Simulation summary

With r²SCAN+rVV10 with HSE06 band edges, we obtain for Fm-3m aluminum(111)/Fm-3m sodium telluride (111) (remark: this method failed a lab check: a barrier's change between two metals on one substrate) a Schottky barrier Φ_n of 1.28 eV and a Schottky barrier Φ_p of 1.44 eV.